Fr2Na3I3Cl2 in Cm; HSE06; ΔEf -1.69 eV atom⁻¹
InGaS2Se in Cm, #8, +0.75% biaxial strain in the (001) plane; HSE06 (remark: without LO-TO splitting); highest optical phonon frequency at Γ 329 cm^-1
Hf2N2S in I4/mmm, #139; AM05; hole effective mass (harmonic mean over directions) 0.658 m_e
TiHfGa6 in P4/mmm, #123, on the lattice of ScHfGa6; r2SCAN; bulk resistivity at room temperature 23.9 μΩ-cm